Within HISS, Mg7BeC16 (space group #71) (distant pair) is found to have a calculated widest gap in the density of states around EF of 4.116 eV and a calculated E_gap (HOMO-LUMO) of 4.116 eV.